First-principles data

MACE-MPA-0 (machine-learned potential) predicts that Sr2ScSbO6 (I4/m) (remark: without LO-TO splitting) has a highest phonon wavenumber at q = 0 (without LO–TO splitting) of 739 cm^-1.

AM05 predicts that intermetallic Zr2TiCu (P4/mmm) (remark: without LO-TO splitting) has a highest phonon wavenumber at q = 0 (without LO–TO splitting) of 241 cm^-1.

DFT-PBEsol gives Rb2Cd2SSe2 (C2/m) a bulk modulus B_0 of 23 GPa.

HSEsol predicts that Mg5SeTe4 (I-4m2) has a calculated E_g^dir of 2.945 eV.